{"formula": "substrate-free 1L 2H-WS2 containing an intralayer Mo interstitial", "xc": "rev-vdW-DF2", "remark": "the same atoms are lower as another defect; not checked against measurements", "neutral defect formation energy referenced to bcc Mo [eV]": 5.05}